Simulation summary

We ran PET-OMAD-S (machine-learned potential) on a neutral silicon-site vacancy (V_Si) in FeB-type TiSi (Pnma) (32-atom cell, Ti-rich) and found that its formation enthalpy is 0.8 eV.